First-principles data

At the DFT (r2SCAN) level, Mn3CoFe6Ni6 [I4mm] (+1.5% uniaxial strain along [001]) shows a magnetization M of 2.09 μ_B/atom.
According to DFT-PBEsol, orthorhombic beryllium silicon nitride [Pna21] has a mh* (harmonic average over directions) of 0.815 m0.
At the HSE12s level, ScGa3C3 [P63/mmc] shows a volume per atom of 12.0 Å³/atom.
At the HSE12s level, Ag3TiZr2 [P4/mmm] (at the lattice parameters of Zr2TiZn3) shows a calculated energy gap of 0.00 eV.
According to r²SCAN-L, carbon dioxide [Pbcn] has an average electron effective mass of 0.74 m0.
At the DFT (r2SCAN) level, A15 SbTi3 ((001) in-plane biaxial strain of -0.8%) shows a density of states N(E) averaged over approximately EF ± 0.2 eV of 1.580 states/eV per atom, an E_strain of 1.987 meV/atom and a mean in-plane stress (negative in compression) of -2.020 GPa.
According to hybrid DFT (HSE06), Cu3Se2Tl [C2/m] ((001) in-plane biaxial strain of +3%) has a calculated Eg (direct) of 1.129 eV, an E_strain of 5.420 meV/atom and a mean in-plane stress (negative in compression) of 1.402 GPa.
At the DFT-PBEsol level, C2Cr3N2Nb [C2/m] shows a volume per atom of 8.8 Å³/atom.